Simulation summary

NbIrSi [P2$_{1}$/m] / r²SCAN / average QTAIM atomic volume of Nb 13.3 Å^3 / average QTAIM atomic volume of Ir 19.7 Å^3 / average QTAIM atomic volume of Si 11.5 Å^3
RbBiF$_{6}$ [R-3] / r²SCAN / average QTAIM atomic volume of Rb 25.6 Å^3 / average QTAIM atomic volume of Bi 11.6 Å^3 / average QTAIM atomic volume of F 16.1 Å^3
HfV2Pd9 [I4/mmm] / r²SCAN / average QTAIM atomic volume of Hf 12.3 Å^3 / average QTAIM atomic volume of V 10.3 Å^3 / average QTAIM atomic volume of Pd 16.4 Å^3
LiTl$_{2}$SbS$_{4}$ [I-4] / r²SCAN+rVV10 / average QTAIM atomic volume of Li 3.7 Å^3 / average QTAIM atomic volume of Tl 31.4 Å^3 / average QTAIM atomic volume of Sb 18.4 Å^3 / average QTAIM atomic volume of S 31.6 Å^3
MgPd4P2 [Cmmm] / r²SCAN / average QTAIM atomic volume of Mg 6.3 Å^3 / average QTAIM atomic volume of Pd 18.1 Å^3 / average QTAIM atomic volume of P 14.8 Å^3
SrIr$_{4}$Ga$_{2}$Ge$_{4}$ [I-42m] / r²SCAN / average QTAIM atomic volume of Sr 17.2 Å^3 / average QTAIM atomic volume of Ir 21.3 Å^3 / average QTAIM atomic volume of Ga 15.4 Å^3 / average QTAIM atomic volume of Ge 16.6 Å^3
Mn$_{5}$Ir [Amm2] / r²SCAN / average QTAIM atomic volume of Mn 12.7 Å^3 / average QTAIM atomic volume of Ir 21.6 Å^3
LaHfFe$_{10}$ [Pmmm] / r²SCAN / average QTAIM atomic volume of La 20.4 Å^3 / average QTAIM atomic volume of Hf 15.0 Å^3 / average QTAIM atomic volume of Fe 14.1 Å^3
Eu$_{2}$MgH$_{6}$ [P-3m1] / r²SCAN / average QTAIM atomic volume of Eu 19.1 Å^3 / average QTAIM atomic volume of Mg 5.6 Å^3 / average QTAIM atomic volume of H 9.7 Å^3
Sr$_{3}$P$_{2}$F [C2/c] / r²SCAN+rVV10 / average QTAIM atomic volume of Sr 20.1 Å^3 / average QTAIM atomic volume of P 40.5 Å^3 / average QTAIM atomic volume of F 15.6 Å^3
Sn$_{5}$F$_{12}$ [P2$_{1}$/c] / r²SCAN / average QTAIM atomic volume of Sn 19.9 Å^3 / average QTAIM atomic volume of F 15.3 Å^3
monoclinic Ta$_{6}$S / r²SCAN / average QTAIM atomic volume of Ta 17.7 Å^3 / average QTAIM atomic volume of S 16.6 Å^3
LaMg$_{3}$In$_{4}$ [P4/mmm] / r²SCAN / average QTAIM atomic volume of La 25.2 Å^3 / average QTAIM atomic volume of Mg 9.4 Å^3 / average QTAIM atomic volume of In 36.2 Å^3
C$_{12}$H$_{8}$O$_{4}$ [P-1] / r²SCAN+rVV10 / average QTAIM atomic volume of C 9.3 Å^3 / average QTAIM atomic volume of H 5.0 Å^3 / average QTAIM atomic volume of O 16.5 Å^3
HgCrPuO$_{6}$ [C2/c] / r²SCAN+U / average QTAIM atomic volume of Hg 20.2 Å^3 / average QTAIM atomic volume of Cr 7.7 Å^3 / average QTAIM atomic volume of Pu 13.5 Å^3 / average QTAIM atomic volume of O 14.0 Å^3
LaMg$_{2}$Ge [P4/mmm] / r²SCAN / average QTAIM atomic volume of La 25.6 Å^3 / average QTAIM atomic volume of Mg 17.3 Å^3 / average QTAIM atomic volume of Ge 39.1 Å^3
La$_{3}$Al$_{5}$ [Cmcm] / r²SCAN / average QTAIM atomic volume of La 25.6 Å^3 / average QTAIM atomic volume of Al 26.6 Å^3
Ag2 Cs2 Se4 U1 [C2/m, No. 12] / r²SCAN+rVV10 / average QTAIM atomic volume of Cs 36.7 Å^3 / average QTAIM atomic volume of Ag 20.3 Å^3 / average QTAIM atomic volume of U 20.9 Å^3 / average QTAIM atomic volume of Se 32.8 Å^3
CrNi$_{9}$Al$_{2}$ [P4/mmm] / r²SCAN / average QTAIM atomic volume of Cr 9.6 Å^3 / average QTAIM atomic volume of Ni 12.4 Å^3 / average QTAIM atomic volume of Al 5.0 Å^3
UNBr [P4/nmm] / r²SCAN+rVV10 / average QTAIM atomic volume of U 18.7 Å^3 / average QTAIM atomic volume of N 12.0 Å^3 / average QTAIM atomic volume of Br 29.2 Å^3
Rb$_{2}$AuVSe$_{4}$ [Fddd] / r²SCAN+rVV10 / average QTAIM atomic volume of Rb 28.0 Å^3 / average QTAIM atomic volume of Au 26.0 Å^3 / average QTAIM atomic volume of V 10.5 Å^3 / average QTAIM atomic volume of Se 36.2 Å^3
Cs$_{2}$Ni$_{3}$F$_{8}$ [C2/m] / r²SCAN+U / average QTAIM atomic volume of Cs 36.0 Å^3 / average QTAIM atomic volume of Ni 9.2 Å^3 / average QTAIM atomic volume of F 14.8 Å^3
SrHfSb2 [R-3m] / r²SCAN+rVV10 / average QTAIM atomic volume of Sr 20.1 Å^3 / average QTAIM atomic volume of Hf 16.5 Å^3 / average QTAIM atomic volume of Sb 41.0 Å^3
beta-BaZr(PO$_{4}$)$_{2}$ / r²SCAN / average QTAIM atomic volume of Ba 24.9 Å^3 / average QTAIM atomic volume of Zr 10.0 Å^3 / average QTAIM atomic volume of P 2.8 Å^3 / average QTAIM atomic volume of O 16.9 Å^3
Tl$_{3}$LaPu$_{2}$Se$_{6}$ [C2/m] / r²SCAN+rVV10 / average QTAIM atomic volume of Tl 31.6 Å^3 / average QTAIM atomic volume of La 22.1 Å^3 / average QTAIM atomic volume of Pu 21.8 Å^3 / average QTAIM atomic volume of Se 34.2 Å^3
Mn2AuS4 [Fd-3m] / r²SCAN / average QTAIM atomic volume of Mn 9.9 Å^3 / average QTAIM atomic volume of Au 23.5 Å^3 / average QTAIM atomic volume of S 22.0 Å^3
AcMg6In2 [P4/mmm] / r²SCAN / average QTAIM atomic volume of Ac 30.4 Å^3 / average QTAIM atomic volume of Mg 18.0 Å^3 / average QTAIM atomic volume of In 46.2 Å^3
BaCuSb3 [Cmcm] / r²SCAN+rVV10 / average QTAIM atomic volume of Ba 27.4 Å^3 / average QTAIM atomic volume of Cu 16.9 Å^3 / average QTAIM atomic volume of Sb 31.4 Å^3
As2 C2 Mn1 Ti3 [P3m1, No. 156] / r²SCAN / average QTAIM atomic volume of Ti 8.9 Å^3 / average QTAIM atomic volume of Mn 9.2 Å^3 / average QTAIM atomic volume of C 12.9 Å^3 / average QTAIM atomic volume of As 20.3 Å^3
WFeB$_{4}$ [P-6m2] / r²SCAN / average QTAIM atomic volume of W 12.6 Å^3 / average QTAIM atomic volume of Fe 9.7 Å^3 / average QTAIM atomic volume of B 7.5 Å^3
Ca$_{6}$In$_{5}$Sn [Cmmm] / r²SCAN / average QTAIM atomic volume of Ca 15.5 Å^3 / average QTAIM atomic volume of In 40.3 Å^3 / average QTAIM atomic volume of Sn 44.6 Å^3
Li$_{4}$MnV$_{3}$(PO$_{4}$)$_{4}$ [Pm] / r²SCAN+U / average QTAIM atomic volume of Li 3.1 Å^3 / average QTAIM atomic volume of Mn 10.3 Å^3 / average QTAIM atomic volume of V 10.8 Å^3 / average QTAIM atomic volume of P 2.8 Å^3 / average QTAIM atomic volume of O 14.3 Å^3